Simulation summary

Crystal  Space group  Method  Remark  Result
Cd2Pb2SeTe3  Fmm2, orthorhombic  DFT-r2SCAN  doubtful  hole mass (harmonic mean over directions) 0.557 m_e
Rb2NiCl5  I4mm  DFT-r2SCAN  -  hole mass (harmonic mean over directions) 1.776 m_e; shear modulus (Hill average) 7.11 GPa; Young's modulus (Hill average) 18.31 GPa; elastic constant C11 22.40 GPa; elastic constant C12 8.88 GPa; elastic constant C13 11.43 GPa